Simulation summary

* Si–O bond cleavage in Si(OH)2F-OSiH3 (a cluster model of SiO2) by HF2⁻ in aqueous solution, 2 further explicit waters, etchant at 1 mol/L, an alternative to the lowest path found, associative path: ωB97M-V/SMD//B3LYP-D4 (remark: this method missed its lab check) ΔG‡(25 °C, largest rise from reactants or any earlier minimum) 32.9 kJ mol⁻¹
* V (Im-3m), B trapped at a vacancy, B next to 14 V, including the vacancy's formation, B taken from α-rhombohedral B: PBEsol on rescaled r2SCAN geometries (remark: not checked against measurements; run without spin, though r2SCAN would give the crystal moments) E_sol (no ZPE) 0.26 eV